First-principles data

| Compound | Case | Method | Remark | ⁷¹Ga quadrupole coupling C_Q (eQV_zz/h) [MHz] | EFG asymmetry parameter η |
|---|---|---|---|---|---|
| InGaZnO₄ with an amorphous structure | Ga atom (bonded to 5 O; 3.35 Å from the defect) at an O vacancy holding one H (charge +1; as H on metal; the missing O was bonded to 1 In, 1 Ga and 1 Zn; nearest metals Zn at 2.0 Å, Ga at 2.0 Å, In at 2.5 Å, Ga at 2.7 Å and Ga at 3.1 Å) | DFT-r2SCAN | such values missed their lab check; a learned potential made the glass; the sign means little, as η is near 1 | 9.7 | 0.99 |